Computed values

## La4InGa3O12 (space group P-1)
LDA results
theoretical E_gap: 3.25 eV

## TaCo4Al3 (space group I4/mmm)
r²SCAN+SOC results
theoretical E_gap: 0.00 eV

## RuCoCuAl (space group P4mm), [001]–[110] shear strain: +6.75%
HSE06 results
theoretical E_gap: 0.00 eV

## In2AlP3 (space group C2/m), (001) biaxial strain, ε_∥ = +2.25%, ε_⊥ = 0
HSE06 results
theoretical E_gap: 0.00 eV